Calculations on the aqueous cleavage of the Si-O bond of SiH2(SiH3)-OH (a cluster model of silicon) by F⁻ (plus 3 explicit H2O, etchant conc. 1 M, proceeding associatively) with PBE0-D3(BJ)/SMD//B3LYP-D4 (remark: this method missed its lab check; the change with temperature is unreliable; rough, as its top isn't a saddle) yield a log10(k_Eyring/s⁻¹) per bond at 80 °C with 1 mol/L etchant of -0.5. Calculations on Si-N bond breaking by H2O (aqueous, Si3N4 cluster model SiF3-NHSiH3) (associative mechanism, in pure water, 3 extra water molecules treated explicitly) with DLPNO-CCSD(T)/CBS//B3LYP-D4 plus ωB97M-V/SMD solvation (remark: this method missed its lab check; the change with temperature is unreliable; ωB97M-V's Si-N barriers are far below those from measured etch rates) yield a log₁₀(k_TST/s⁻¹) per bond (pure H₂O, 80 °C) of 7.1 and a log₁₀(k_TST/s⁻¹) per bond (pure H₂O, 160 °C) of 6.8. With LC-ωPBE-D3(BJ)/SMD//B3LYP-D4, we obtain for oxidative attack by aqueous HOCl on the Ge–H bond of the Ge model cluster GeH(GeH3)2-H (3 additional explicit water molecules, 1 M etchant, single-step oxidation) (remark: this method missed its lab check; the change with temperature is unreliable; B3LYP-D4 and ωB97M-V disagree, so the saddle may be misplaced; ωB97M-V's barriers for Ge and SiGe are far above those from measured etch rates) a log10(k_Eyring/s⁻¹) per bond at 80 °C with 1 mol/L etchant of -10.2. Calculations on the aqueous cleavage of the Si-H bond of SiH2(SiH3)-H (a cluster model of silicon) by OH⁻ (3 further explicit waters, etchant at 1 mol/L, associative path) with LC-ωPBE-D3(BJ)/SMD//B3LYP-D4 (remark: this method missed its lab check; the change with temperature is unreliable) yield a log10(k_Eyring/s⁻¹) per bond at 80 °C with 1 mol/L etchant of 0.7. Calculations on the aqueous Ga(OH)2(H2O)-AsH2 + HCl reaction (Ga–As cleavage, GaAs cluster model) (explicit solvation by 3 extra waters, 1 molar etchant in preassociated form, direct channel, not via an adduct) with r²SCAN-D4/SMD//B3LYP-D4 (remark: this method missed its lab check; the change with temperature is unreliable; a lower path may exist; the metal has fewer neighbors than in many solids, so may react far more easily than its film; the metal may hold too few waters; ωB97M-V's barriers on metals are below measured ones) yield a log10 of the Eyring rate constant per bond (s⁻¹) at 80 °C and 1 M preassociated etchant of 1.6. With PBE0-D3(BJ)/SMD//B3LYP-D4, we obtain for the aqueous cleavage of the Si-O bond of Si(OSiH3)2(NH2)-OSiH3 (a cluster model of silicon oxynitride) by water (3 further explicit waters, in pure water, associative path) (remark: this method missed its lab check; the change with temperature is unreliable) a log₁₀(k_TST/s⁻¹) per bond (pure H₂O, 80 °C) of 0.0 and a log₁₀(k_TST/s⁻¹) per bond (pure H₂O, 160 °C) of 0.4. With PBE0-D3(BJ)/SMD//B3LYP-D4, we obtain for Si–N scission by H3PO4(aq) at Si(OH)2-NH in cyclo-Si(OH)2NH(SiH2NH)3 (Si3N4 cluster model) (plus 3 explicit H2O, etchant conc. 1 M, proceeding associatively) (remark: this method missed its lab check; the change with temperature is unreliable; ωB97M-V's Si-N barriers are far below those from measured etch rates) a log10(k_Eyring/s⁻¹) per bond at 80 °C with 1 mol/L etchant of 5.5 and a log10(k_Eyring/s⁻¹) per bond at 160 °C with 1 mol/L etchant of 4.8. Calculations on the aqueous cleavage of the Ge-H bond of GeH(GeH3)2-H (a cluster model of germanium) by F⁻ with NH4⁺ (explicit solvation by 3 extra waters, 1 molar etchant in preassociated form, direct channel, not via an adduct) with PBE0-D3(BJ)/SMD//B3LYP-D4 (remark: this method missed its lab check; the change with temperature is unreliable; ωB97M-V's barriers for Ge and SiGe are far above those from measured etch rates) yield a log10 of the Eyring rate constant per bond (s⁻¹) at 80 °C and 1 M preassociated etchant of -9.4.